First-principles data

Within HSE06, HfPdGa2 in P4/mmm is found to have an elastic modulus C13 of 97.69 GPa, an elastic modulus C33 of 194.7 GPa, an elastic modulus C44 of 73.57 GPa, a Hill-averaged Poisson ratio of 0.312, a longitudinal wave velocity of the polycrystalline aggregate of 4.425 km/s and an aggregate shear-wave velocity VS of 2.311 km/s.